Calculated properties

[rev-vdW-DF2] atomic H on Me-amd-precovered (2.5 nm⁻²) Rh(111), 1.57 nm² cell, Me-amd: N,N'-dimethylacetamidinate: nearest surface Rh distance from adsorbate H = 1.85 Å